First-principles data

| formula | system | functional | bond length d_C–Si in the reaction product (shorter of two new bonds) [angstrom] | larger of the two new carbon–silicon bond lengths in the product structure [angstrom] |
|---|---|---|---|---|
| otherwise H-covered 3C-SiC(001)-2×1 | reaction C2H2(g) → C2H2* (addition to dangling bonds; one C atom bonds to each site) at the two atoms of one dimer (bare Si and bare Si), 1.52 nm² cell | r2SCAN+rVV10 | 1.90 | 1.90 |